| Formula | Space group | Case | Functional | Result |
|---|---|---|---|---|
| LuScAs2O8 | I-4m2, no. 119 | - | DFT-r2SCAN | lowest optical phonon at the zone centre (negative if imaginary) 91.58 cm⁻¹; mean electronic relative permittivity 3.643; long-wavelength refractive index (mean over directions) 1.909; birefringence (extraordinary less ordinary index) 0.137 |
| calcium scandium titanium oxide (CaSc2TiO6) | R3, no. 146 | - | r2SCAN+D3(BJ)-ATM | hole mass (harmonic mean over directions) 2.052 m_e |
| Pb2AlTaO6 | Fm-3m | -3% biaxial strain in the (001) plane | DFT-PBEsol | energy relative to the unstrained cell 23.94 meV/atom; mean in-plane stress, positive in tension -11.01 GPa |
| B4AlN2As3 | R3m, no. 160 | - | PET-OMAD-S (machine-learned potential) | elastic constant C11 -761.8 GPa; elastic constant C12 1142 GPa; elastic constant C13 71.51 GPa; elastic constant C33 374.5 GPa; elastic constant C44 -79.88 GPa |